Calculated properties

Q: What does LAK give for Ca$_{2}$NiMoO$_{6}$ (Fm$\bar{3}$m)?
A: The net moment is 0.20 μB per atom.

Task: estimate the GGA-PBEsol result for Sc$_{4}$RuZnGa$_{2}$ (R$\bar{3}$m) (uniaxial strain ∥ [0001]: -1.5%).
Answer: volume 17.3 Å³ per atom